When the (010) surface of Ni2AlP (P21/c) (8.2 Å film) is calculated with r²SCAN, the electronic density of states near the Fermi level (within about 0.2 eV) is 0.490 states/eV per atom.
We ran HSE06 on Li$_\text{Mg}$ in MgHf$_{2}$In$_{3}$ (Cmmm, no. 65) (sublattice concentration 1/6) and found that its electronic density of states near the Fermi level (within about 0.4 eV) is 0.293 states/eV per atom.
We ran HSE06 on Ag$_\text{Cr}$ (q = 0) in Cr$_{4}$AgZnS$_{8}$ (I$\bar{4}$m2, no. 119) (pure-element reservoirs, 28-atom supercell) (remark: doubtful: it includes the strain energy of another functional's geometry) and found that its E$_{form}$ is 4.33 eV.
When the (010) surface of Cu$_{2}$SiS$_{2}$Se (Imm2, no. 44) (11.0 Å thick layer) is calculated with r²SCAN, the calculated minimum direct band gap is 0.667 eV.
When In$_\text{Al}$ in Ca$_{2}$Al$_{2}$Se$_{5}$ (P$\bar{3}$m1, no. 164) (sublattice concentration 1/8) is calculated with LDA (remark: doubtful: it includes the strain energy of another functional's geometry), the substitution energy is 0.85 eV.
We ran LDA on the (110) surface of TiRuCoAl (F$\bar{4}$3m, no. 216) (4.2 Å thick layer) (remark: doubtful) and found that its electronic density of states near the Fermi level (within about 0.2 eV) is 0.861 states/eV per atom.
When Sb$_\text{i}$ (q = 0) in Ca$_{2}$MgPd$_{3}$Sb$_{4}$ (P$\bar{4}$m2, no. 115) (pure-element reservoirs, 30-atom supercell) is calculated with r2SCAN+D3(BJ)+SOC (remark: doubtful: it includes the strain energy of another functional's geometry), the E$_{form}$ is 1.48 eV.
When the (100) surface of ZrCuGeAs (P4/nmm, no. 129) (3.7 Å thick layer) is calculated with PBEsol, the calculated E$_{gap}$ is 0.00 eV.
When Zr$_\text{Co}$ (q = 0) (site 1 of 4) in Zr$_{3}$Co$_{8}$Ni (Cm, no. 8) (pure-element reservoirs, 36-atom supercell) is calculated with PBEsol (remark: doubtful: it relaxed to a cell whose proportions differ from the given one's by over 8%), the E$_{form}$ is 0.62 eV.
We ran HSE06+D3(BJ) on Ta$_{2}$Sn$_{3}$S$_{7}$Se$_{3}$ (Cm, no. 8) and found that its calculated E$_{gap}$ is 0.42 eV.
When a neutral Re vacancy in ZrReSe4 (P-1) (36-atom cell, from the pure elements) is calculated with HSE06+D3(BJ) (remark: doubtful: it includes the strain energy of another functional's geometry), the E$_{form}$ is 3.42 eV.
We ran PBEsol on Fe$_\text{Ca}$ (q = 0) in CaFeTaO$_{5}$ (C2/c, no. 15) (32 atoms per supercell) and found that its average outward displacement of the defect's nearest neighbors is -0.057 angstrom and its largest host-atom relaxation distance is 0.876 angstrom.
We ran HSE06 on the (100) surface of In4GaP2As3 (C2) (18.7 Å film) and found that its calculated E$_{gap}$ is 1.45 eV.
When ordered Hf$_{0.25}$Zr$_{0.75}$MoSi (Pm, no. 6) is calculated with SCAN+rVV10, the electronic density of states near the Fermi level (within about 0.4 eV) is 0.425 states/eV per atom.
When Mo$_\text{Fe}$ (site 1 of 4) in MnFe$_{4}$PdNi$_{4}$ (P4mm, no. 99) (25% Mo substitution) is calculated with PBEsol, the lattice constant a is 2.570 angstrom, the c-axis length is 17.90 angstrom, the mean dopant–neighbour distance over the 12 closest atoms is 2.613 angstrom and the relative change in volume per atom is 3.528 %.
We ran HSE06 on HfTiCu$_{3}$ (P4/nmm, no. 129) and found that its electronic density of states near the Fermi level (within about 0.2 eV) is 0.385 states/eV per atom.
We ran rVV10 on Ti substituting for Nb (site 2 of 2) in NbS3-I (P-1) (1 in 8) and found that its substitution energy is -0.69 eV.
When V$_\text{P}$ (q = 0) (site 2 of 4) in ordered In$_{0.2}$Al$_{0.8}$P$_{0.8}$As$_{0.2}$ (Imm2, no. 44) (30 atoms per supercell) is calculated with r²SCAN, the average outward displacement of the defect's nearest neighbors is -0.188 angstrom and the largest host-atom relaxation distance is 0.277 angstrom.
We ran rev-vdW-DF2 on Sr$_{2}$Ag$_{4}$GaSn$_{3}$ (C222, no. 21) and found that its electronic density of states near the Fermi level (within about 0.4 eV) is 0.483 states/eV per atom.
We ran PBEsol on Cs$_{2}$SeCl$_{6}$ (Fm$\bar{3}$m, no. 225) and found that its calculated largest energy gap near the Fermi level is 2.600 eV and its calculated energy of the lowest unoccupied state relative to the highest occupied state is 2.600 eV.
We ran HSE06 on the (11$\bar{2}$0) surface of PdAuBi$_{6}$ (R$\bar{3}$, no. 148) (10.5 Å thick layer) and found that its electron work function is 4.07 eV.
We ran PET-MAD-S 1.6 (machine-learned potential) on the (110) surface of Ra2PbTeO6 (Fm-3m) (6.2 Å film) and found that its surface energy σ is 0.60 J/m2.
We ran HSE06 on the (10$\bar{1}$0) surface of NiAuSn$_{6}$ (R$\bar{3}$, no. 148) (3.7 Å thick layer) and found that its electron work function is 4.41 eV.
When P$_\text{C}$ in ScB$_{2}$C (Pmma, no. 51) (sublattice concentration 1/8) is calculated with r²SCAN, the lattice constant a is 5.758 angstrom, the lattice parameter b is 3.363 angstrom, the c-axis length is 4.197 angstrom, the mean dopant–neighbour distance over the 2 closest atoms is 1.873 angstrom and the relative change in volume per atom is 4.335 %.